DFT results

Formula & Space group & Functional & Heat of formation [eV atom⁻¹] & experimental value \\
\hline
hexagonal LaNb$_3$O$_6$ & P6$_3$22 & DFT (r2SCAN) & -2.99 & - \\
tetragonal LuUO$_4$ & P4/mmm & DFT (r2SCAN) & -3.73 & - \\
monoclinic Zr(CO$_3$)(OH)$_2$ & P2$_1$ & DFT (r2SCAN) & -1.99 & - \\
trigonal Sr$_5$LaAlHf$_3$Ge$_2$O$_{18}$ & P3 & DFT (r2SCAN) & -3.25 & - \\
orthorhombic CsAgCdS$_2$ & Cccm & r2SCAN+rVV10 & -0.86 & - \\
tetragonal Ni$_{14}$GaSb & P4/mmm & DFT (r2SCAN) & -0.06 & - \\
triclinic BiHf$_8$Zr$_7$O$_{32}$ & P1 & DFT (r2SCAN) & -3.59 & - \\
rhombohedral ZrTi$_2$C$_2$ & R$\bar{3}$m & DFT (r2SCAN) & -0.80 & - \\
Cs6I4Pd & R-3c & r2SCAN+rVV10 & -1.25 & - \\
triclinic Ca$_4$Ge$_3$Si(BO$_3$)$_8$ & P$\bar{1}$ & DFT (r2SCAN) & -2.67 & - \\
tetragonal Ni$_5$AlSi & P4/mmm & DFT (r2SCAN) & -0.40 & - \\
monoclinic PbMg$_{39}$O$_{40}$ & C2/m & DFT (r2SCAN) & -2.91 & - \\
triclinic Ag$_{16}$B$_{15}$NO$_{32}$ & P1 & r2SCANh & -1.52 & - \\
cubic WCo$_2$Zn & Fm$\bar{3}$m & DFT (r2SCAN) & 0.04 & - \\
trigonal Sc$_3$HfHgB$_7$ & P$\bar{3}$m1 & DFT (r2SCAN) & -0.86 & - \\
Na2TeO4 & Pbam & hybrid DFT (HSE06) & -1.40 & Na2TeO4 (phase not stated): formation enthalpy -1270.7 kJ/mol (298 K) \\